First-principles data

Q: What does r2SCAN on HSE06 geometries give for a Hg-on-Zr substitution in monoclinic zirconium dioxide (charge -1, spin 1/2, about C1 symmetry, nucleus: Zr with 7 O at 2.01 to 2.33 Å, 4.67 Å from the atom with the most spin) (remark: this charge is never the stable one; the isotropic part lacks core polarization; in a test radical the isotropic part was over 25% off the all-electron value)?
A: The Zr-91 spin-dipolar hyperfine constant A_dip (A∥ = A_iso + 2A_dip) is -2.68 MHz.

Q: What does PBEsol on HSE06 geometries give for a defect pair of an Al-on-Hf substitution and a Ti-on-Hf substitution in ordered Hf0.5Zr0.5O2 (Pc) (polar orthorhombic phase, Hf and Zr in alternate (001) planes, charge 0, spin 1/2, about C1 symmetry, nucleus: Zr with 7 O at 2.05 to 2.34 Å, 3.57 Å from the atom with the most spin) (remark: a lower, rearranged state exists; the isotropic part lacks core polarization)?
A: The Zr-91 spin-dipolar hyperfine constant A_dip (A∥ = A_iso + 2A_dip) is -0.50 MHz.

Q: What does r2SCAN on HSE06 geometries give for Y on Zr's site in ZrSiO4 (I41/amd) (charge +1, spin 1, about C1 symmetry, nucleus: Zr with 8 O at 2.06 to 2.31 Å, 7.08 Å from the atom with the most spin) (remark: the isotropic part lacks core polarization; in a test radical the isotropic part was over 25% off the all-electron value)?
A: The Zr-91 spin-dipolar hyperfine constant A_dip (A∥ = A_iso + 2A_dip) is 0.24 MHz.